Compound  Symmetry  Case  Functional  Remark  Result
indium gallium phosphide In<sub>2</sub>GaP<sub>3</sub>  Imm2  [010] axis strained by +1.6%, remaining dimensions unchanged  DFT-PBEsol  -  hole mass (harmonic mean over directions) 0.133 m_e; energy relative to the unstrained cell 2.320 meV/atom; uniaxial stress, positive in tension 2.023 GPa
SiGe  P3m1  -  SevenNet-l3i5 (machine-learned potential)  -  elastic constant C44 35.44 GPa; Poisson's ratio (Hill average) 0.291; Vickers hardness (empirical estimate) 5.814 GPa; longitudinal speed of sound in a polycrystal 5.861 km/s; transverse speed of sound in a polycrystal 3.184 km/s; elastic Debye temperature 377.3 K
SnSi<sub>5</sub>C<sub>3</sub>Ge<sub>3</sub>  P3m1  -  PET-OMat-S (machine-learned potential)  without LO-TO splitting  highest zone-center phonon frequency 792 cm-1
silver cobalt oxide AgCoO<sub>2</sub>  R-3m  -  CHGNet 0.3.0+D3(BJ) (machine-learned potential)  -  lowest optical phonon at the zone centre (negative if imaginary) 57.06 cm⁻¹
CdHgS2  P-4m2  +1% uniaxial strain along [110]  MACE-MPA-0 (machine-learned potential)  -  volume 27 Å³/atom
NbMn2  P63/mmc  -  PW91  -  density of states within about 0.4 eV of the Fermi level 1.508 states/eV per atom; largest spin moment on one atom 0.001 μB
KGeAsBr2  P-6m2  at 1.5 GPa  DFT-PBE  -  lattice constant a 4.410 Å; lattice constant c 9.291 Å; density 3.676 g/cm³; mean distance to the nearest neighbour 2.747 Å; mean distance from the Br site to its first shell of neighbours 2.728 Å
CuRu intermetallic  Pm-3m  keeping the TiRu lattice  PET-OMat-S (machine-learned potential)  -  bulk modulus 102 GPa
Co2Si-type Ni<sub>2</sub>Ge  -  -2% isotropic strain within the (100) plane  WC  -  volume 11 Å³/atom
AgAu<sub>2</sub>In intermetallic  F-43m  -  DFT-PBEsol  -  formation energy -0.1 eV/atom
ordered Ta<sub>0.5</sub>Nb<sub>0.5</sub>VO<sub>5</sub>  Pm  +1% isotropic strain within the (100) plane  DFT-PBE  -  calculated band gap 1.4 eV
ordered AlP<sub>0.5</sub>As<sub>0.5</sub>  P3m1  -  DFT-PBE  without LO-TO splitting  highest zone-center phonon frequency 404 cm-1
HfSnO4  P4/mmm  at 4 GPa  DFT (LDA)  -  volume 11 Å³/atom
LaBi2AlO6  R3  at 7.5 GPa  DFT-PBEsol  -  volume 13 Å³/atom
LiScO2  P-6m2  -  rigid-ion Morse (force field)  -  bulk modulus 163 GPa
Al<sub>5</sub>B<sub>2</sub>P<sub>7</sub>  Imm2  -  DFT-PBE  -  hole mass (harmonic mean over directions) 0.336 m_e
MnRuCo<sub>2</sub>Pb<sub>2</sub> intermetallic  P-3m1  -  revPBE  -  density of states within about 0.2 eV of the Fermi level 0.552 states/eV per atom; spin polarisation near the Fermi level 17.41 %; largest spin moment on one atom 3.380 μB
tin strontium titanium oxide SnSrTi<sub>2</sub>O<sub>6</sub>  Amm2  -  DFT-PBEsol  -  calculated band gap 1.7 eV
barium titanium vanadium sulfide Ba<sub>2</sub>TiVS<sub>6</sub>  P-3m1  +2% biaxial strain in (0001), no Poisson relaxation  DFT-PBE  doubtful  density of states within about 0.2 eV of the Fermi level 0.348 states/eV per atom; spin polarisation near the Fermi level 38.98 %
hafnium niobium nitride HfNbN<sub>2</sub>  P-6m2  [11-20] axis strained by +2%, remaining dimensions unchanged  DFT-PBEsol  -  density of states within about 0.2 eV of the Fermi level 0.362 states/eV per atom; mean Fermi velocity 4.557 10⁵ m/s; energy relative to the unstrained cell 7.210 meV/atom; uniaxial stress, positive in tension 10.36 GPa
KInClBr  P4mm  +2% isotropic strain within the (100) plane  DFT-PBEsol  -  volume 29 Å³/atom
hafnium vanadium selenide HfVSe<sub>4</sub>  Pc  +1.5% isotropic strain within the (001) plane  DFT-PBEsol  -  lattice constant a 6.357 Å; lattice constant b 6.346 Å; lattice constant c 6.512 Å; density 6.921 g/cm³; mean distance to the nearest neighbour 2.459 Å; shortest distance from Se to its first shell of neighbours 2.373 Å
yttrium tantalum oxide YTaO<sub>4</sub>  Cmmm  -  SevenNet-l3i5 (machine-learned potential)  -  bulk modulus 172 GPa
spinel Co<sub>3</sub>O<sub>4</sub>  -  -  DFT-PBE  not the ground state  calculated band gap 0.4 eV
ordered Rb<sub>0.5</sub>K<sub>0.5</sub>AlF<sub>4</sub>  Cmmm  -  rVV10  -  calculated smallest direct gap 6.895 eV
ordered Rb<sub>0.5</sub>Na<sub>0.5</sub>PbF<sub>3</sub>  P4/mmm  -  DFT (LDA)  -  lowest optical phonon at the zone centre (negative if imaginary) -115.7 cm⁻¹
ordered MoS<sub>0.5</sub>Se<sub>0.75</sub>Te<sub>0.75</sub>  Pm  -  DFT (LDA)  doubtful: it includes the strain energy of another functional's geometry  formation energy -0.6 eV/atom
Sn<sub>3</sub>Sb<sub>2</sub>Te<sub>6</sub>  C2/m  +0.5% isotropic strain within the (010) plane  DFT-PBEsol  -  density of states within about 0.4 eV of the Fermi level 0.346 states/eV per atom; energy relative to the unstrained cell 0.459 meV/atom; mean in-plane stress, positive in tension 0.522 GPa
NaSi<sub>2</sub>N<sub>3</sub>  Cmc2<sub>1</sub>  uniaxial strain ε = -2.4% along [010]  DFT-PBEsol  -  longest distance from Si to its first shell of neighbours 1.765 Å; mean transverse strain 0.564 %
SiC  P6<sub>3</sub>/mmc  uniaxial strain ε = +2% along [11-20]  non-SCC DFTB (tight binding)  -  energy relative to the unstrained cell 5.703 meV/atom; uniaxial stress, positive in tension 7.911 GPa
YAlSi2O7  C2  -  SevenNet-l3i5 (machine-learned potential)  -  lowest optical phonon at the zone centre (negative if imaginary) 102.7 cm⁻¹
cesium gold copper oxide Cs<sub>2</sub>AuCuO<sub>2</sub>  C2/m  -  DFT-PBE  -  volume 29 Å³/atom